According to DFT-r2SCAN, Sc3Se3S [I4132] has a bulk modulus of 63 GPa.
At the DFT-r2SCAN level, Nb4N5 [P-4m2] shows a shear modulus of 160 GPa and a Young's modulus of 404 GPa.